Simulation summary

aqueous acid–base equilibrium [ZrCl$_{2}$(OH)$_{2}$(H$_{2}$O)$_{2}$] ⇌ H⁺ + [ZrCl$_{2}$(OH)$_{3}$(H$_{2}$O)]⁻ / ωB97M-V/SMD//B3LYP-D4 with 12 explicit outer waters (remark: this method missed its lab check; the method's mean absolute error on like measurements is 1.6 log units) / pKa at 25 °C: 3.1 / standard Gibbs energy of reaction at 25 °C: 17.6 kJ/mol
[Pd(NH$_{2}$OH)(H$_{2}$O)$_{3}$]²⁺ + NH$_{2}$OH ⇌ [Pd(NH$_{2}$OH)$_{2}$(H$_{2}$O)$_{2}$]²⁺ + H$_{2}$O in water, ligand, in any protonation state: hydroxylamine / ωB97M-V/C-PCM//B3LYP-D4 with no outer waters (remark: the same calculation in ωB97M-V/SMD missed its lab check) / log10 of the binding constant at 25 °C: 10.4
one V atom on free-standing pristine monolayer 1T-HfS2 / r²SCAN+rVV10 (remark: this method missed its lab check; may not be converged) / binding energy (at its deepest site, against the free atom, positive if bound): 3.31 eV / energy relative to bulk V (at its deepest site): 1.60 eV
beta-Ga2O3 (space group C2/m), Ag on Ga's site, in its lowest form at each charge / DD-r²SCAN (remark: the supercell may bias an open shell's anisotropy; not checked against measurements) / slope of the formation energy with tensile biaxial strain in the (001) plane (charge -1, Fermi level at the valence band top): -198 meV/% / slope of the formation energy with tensile strain under uniaxial stress along [100] (charge -1, Fermi level at the valence band top): -19 meV/%
the reaction ZrCpCl2* → ZrCpCl* + Cl* on Si-terminated ZrSi2(021) (axes c < a < b) / rev-vdW-DF2 (remark: this method missed its lab check) / activation barrier from the adsorbed reactant: 0.78 eV
bare Ru(0001), HfCl4 adsorbed on a full inhibitor layer of benzenethiol (bound by PhSH → C6H5* + S* + ½ H2; 1.9 per nm²), less one molecule per cell,, 1.57 nm² cell / transition-state theory on rev-vdW-DF2//r²SCAN+rVV10 (remark: not checked against measurements; with estimated vibrations) / Arrhenius activation energy of molecular desorption (250 °C): 2.30 eV / log10 of the rate constant of molecular desorption in s⁻¹ (150 °C): -9.8 / log10 of the rate constant of molecular desorption in s⁻¹ (250 °C): -4.5 / log10 of the rate constant of molecular desorption in s⁻¹ (350 °C): -1.0
one Ir atom on defect-free freestanding single-layer 1H-MoS$_{2}$ / rev-vdW-DF2 on r²SCAN+rVV10 geometries (remark: the same calculation in r2SCAN+rVV10 missed its lab check) / binding energy (at its deepest site, against the free atom, positive if bound): 3.45 eV / energy relative to the free atom (at the transition state for passing through): -0.26 eV
gaseous HNC⁺, doublet, cation of: hydrogen isocyanide / ωB97X-D3(BJ) / zero-point energy: 0.447 eV
Si (space group #227), [111] tensile test under a steady hydrostatic tensile preload of 2 GPa, otherwise free to deform, stress and strain zeroed after preloading / r2SCAN meta-GGA / volume change (at 15% tensile strain): 12.3 % / volume change (at 17.5% tensile strain): 14.6 % / volume change (at 20% tensile strain): 16.9 %
gaseous ZrCl(OH)3, name: chlorotrihydroxozirconium / ωB97M-V//ωB97X-D3(BJ) (remark: not checked against measurements; a structure keeps a stray imaginary mode) / adiabatic ionization energy: 10.45 eV
a free-standing (011) film of 3 cation layers cut from antipolar orthorhombic (Pbca) HfO2, indexed on a 10.0 × 5.2 × 5.0 Å cell, bare / r²SCAN+rVV10 (remark: not checked against measurements; the film left that phase as it relaxed, and what it became depends on the search) / excess energy per surface area (mean of both faces, relative to the crystal): 1.684 J/m² / energy relative to the bulk monoclinic (P21/c) phase: 1291.7 meV per cation / magnitude of the difference between its faces' vacuum levels: 0.00 eV
F-terminated bixbyite In$_{2}$O$_{3}$(111) (3.4 F nm⁻²), reaction InI* + F* + SiI4(g) → InI2* + SiFI3(g) at a top In atom (originally bonded to 3 O and 3 F), in-plane supercell area: 1.78 nm2 / rev-vdW-DF2//r²SCAN+rVV10 (remark: not checked against measurements; a state may be metastable) / reaction energy of the ligand's uptake: -0.87 eV
amorphous gallium-zinc oxide (5:1 Ga:Zn), Ga atom (neighbours O at 1.82, 1.83, 1.86 and 1.89 Å; nearest metal Ga at 2.90 Å; 4.24 Å from the defect) at an O vacancy holding one H (charge 0; as H on metal; the missing O was bonded to 2 Ga and 1 Zn; nearest metals Ga at 1.7 Å, Ga at 1.8 Å, Zn at 2.4 Å, Ga at 2.9 Å and Ga at 3.1 Å) / LAK on r²SCAN geometries (remark: a learned potential made the glass; this form is never the stable one in HSE06) / net s spin on the atom (in its PAW sphere): 0.001 electrons / net p spin on the atom (in its PAW sphere): 0.002 electrons / net d spin on the atom (in its PAW sphere): 0.001 electrons
gas-phase dissociative ionization e⁻ + InF3(SMe2) → InF3⁺ + Me2S + 2 e⁻ / PBE0-D3(BJ)//ωB97X-D3(BJ) (remark: not checked against measurements) / thermochemical threshold energy at 0 K: 14.08 eV
gaseous Ni(C2Me2)(CO)2, name: (2-butyne)dicarbonylnickel / ωB97X-D3(BJ) / Hirshfeld charge on the Ni atom: -0.01 e / Hirshfeld charge on the 2-butyne ligand: -0.01 e / Hirshfeld charge on each carbonyl ligand: 0.00 e
W(110) (clean surface), (cyclopentadienyl)tris(dimethylamido)hafnium adsorbed on a full inhibitor layer of ethanethiol (bound by EtSH → C2H5S* + ½ H2; 6.1 per nm²), less one molecule per cell,, 1.48 nm² periodic slab model / r²SCAN+rVV10 / shortest distance from the molecule's H to an inhibitor's H: 2.18 Å / height of the precursor's Hf above the undisturbed layer's top heavy atom: 3.2 Å / net Bader charge of the adsorbed molecule: 0.01 e